First-principles data

According to HISS, a regular Si-Si bond with added F near the interface of Si4O5N2 on Si(001) (0.1 Å into the amorphous Si4O5N2 from interface 2) (remark: one site in one model; the defect moves or rebonds away from this site; includes a wider rearrangement of the stack; its depth differs with its charge; the same calculation in HSE06 missed its lab check) has a 0/-1 CTL with respect to the VBM of Si of 0.97 eV. According to HSE06, Hf on Si's site near the interface of HfO2 on Si(001) (1.3 Å into the Si from interface 2, the lower (001) face of Si against HfO2, at a site bonded to 4 Si) (remark: one site in one model; includes a wider rearrangement of the stack; not converged with the cell's size; its depth differs with its charge) has a +2/0 CTL with respect to the VBM of Si of 0.59 eV, a trap level depth E_c − E_t for the +2/0 transition, relative to E_c of silicon of 0.54 eV, a (+2/0) charge transition level above the a-HfO2 VBM of 3.44 eV and an E_C − E_t (+2/0, a-HfO2) of 2.11 eV. At the HSE06 level, a Si vacancy near the interface of Si3N4 on Si(111) (1.7 Å into the Si from interface 1, at a site bonded to 4 Si) (remark: one site in one model; a metastable level; the defect moves or rebonds away from this site; this method missed its lab check) shows a +2/+1 CTL with respect to the VBM of Si of 0.13 eV, a trap level depth E_c − E_t for the +2/+1 transition, relative to E_c of silicon of 1.00 eV, a (+2/+1) charge transition level above the a-Si3N4 VBM of 1.61 eV and an E_C − E_t (+2/+1, a-Si3N4) of 2.83 eV. According to HSE06, interstitial H near the interfaces of the Hf0.5Zr0.5O2/SiO2/Si(001) structure (depth 0.7 Å in a-SiO2 from interface 1, top Si(001) face/SiO2, binds to 2 Si in charge state +1 and to 1 Si in charge state -1) (remark: one site in one model; not converged with the cell's size; its depth differs with its charge; this method missed its lab check) has a +1/-1 CTL with respect to the VBM of Si of 0.74 eV, a trap level depth E_c − E_t for the +1/-1 transition, relative to E_c of silicon of 0.38 eV, a (+1/-1) charge transition level above the a-SiO2 VBM of 4.66 eV, an E_C − E_t (+1/-1, a-SiO2) of 2.82 eV, a (+1/-1) charge transition level above the a-Hf0.5Zr0.5O2 VBM of 3.85 eV and an E_C − E_t (+1/-1, a-Hf0.5Zr0.5O2) of 1.46 eV. At the r2SCAN level, an O vacancy near the interface in Al2O3/SiO2/Si(001) (lower Si(001)/a-SiO2 interface (interface 4), 2.6 Å into the a-SiO2, site bonded to 2 Si) (remark: one site in one model; a metastable level in HSE06; the defect moves or rebonds away from this site; the same calculation in HSE06 missed its lab check) shows a +2/+1 CTL with respect to the VBM of Si of 0.17 eV. At the TASK level, H_i in the interfacial region of HfSiO4 on Si(001) (4.1 Å into the amorphous HfSiO4 from interface 2, the lower (001) face of Si against HfSiO4, bonded to 1 O at charge +1, bonded to 1 Hf + 1 Si at charge -1) (remark: one site in one model; includes a wider rearrangement of the stack; the same calculation in HSE06 missed its lab check) shows a +1/-1 CTL with respect to the VBM of Si of 0.69 eV. According to TASK, an extra nitrogen atom in an interstitial position near the (001) Si/SiO2 boundary (atomistic model 2) (1.3 Å into Si, measured from interface 1, 3 Si bonds (q = +1), 3 Si bonds (q = -1)) (remark: one site in one model; includes a wider rearrangement of the stack; the defect moves or rebonds away from this site; the same calculation in HSE06 missed its lab check) has a +1/-1 CTL with respect to the VBM of Si of 0.53 eV. According to HSE06, an O-vacancy center plus extra Cl in the near-interface region of the Al2O3/Si(001) structure (d = 0.2 Å from interface 1 (upper Si(001)/a-Al2O3 interface) into amorphous Al2O3) (remark: one site in one model; this method missed its lab check) has a +1/-1 CTL with respect to the VBM of Si of 1.03 eV.